Computed values

crystal & space group & case & theory & remark & result \\
\hline
WMoZn$_{6}$N$_{8}$ & Pm, no. 6 & +1.5% biaxial strain in the (010) plane, other dimensions held & DFT (r2SCAN) & - & mean distance to the nearest neighbour 1.942 Å; shortest distance from W to its first shell of neighbours 1.873 Å; longest distance from W to its first shell of neighbours 1.891 Å \\
Ca$_{4}$CSI$_{2}$ & C2/m, no. 12 & - & DFT (PBE) & - & energy of formation -1.19 eV/atom \\
V$_{3}$SeI$_{7}$ & P6$_{3}$mc, no. 186 & at 2 GPa & r2SCAN+D3(BJ) & - & calculated smallest direct gap 0.360 eV \\
ordered W$_{0.5}$Mo$_{0.5}$S$_{2}$ & P$\bar{6}$m2, no. 187 & at 1 GPa & PBE+D3(BJ) & - & change in volume -1.789 % \\
Li2NbPO6 & R3 & - & DFT (PBEsol) & without LO-TO splitting & top optical phonon 790 cm-1 \\
Ni$_{3}$Co & I4/mmm, no. 139 & +2% uniaxial strain along [001] & DFT (LDA) & - & calculated band gap 0.00 eV \\
WVO$_{4}$ & Cmmm, no. 65 & - & DFT (PBE) & not the ground state & density of states within about 0.2 eV of the Fermi level 0.409 states/eV per atom; spin polarisation near the Fermi level 45.94 %; largest spin moment on one atom 1.840 μB \\
AlB2-type titanium diboride & - & - & SevenNet-0 (machine-learned potential) & without LO-TO splitting & top optical phonon 788 cm-1 \\
Ga$_{2}$In$_{5}$PAs$_{6}$ & R3m, no. 160 & -0.75% biaxial strain in the (0001) plane & DFT (PBE) & - & calculated band gap 0.00 eV \\
Al$_{2}$WTi & P3m1, no. 156 & - & PET-MAD-S 1.6 (machine-learned potential) & - & volume 16.0 Å³/atom \\
VHf$_{3}$O$_{8}$ & P$\bar{4}$m2, no. 115 & at 6 GPa & DFT (PBEsol) & - & net moment 0.08 μB/atom \\
WV3O8 & Cmmm & - & SevenNet-l3i5 (machine-learned potential) & - & volume 11.0 Å³/atom \\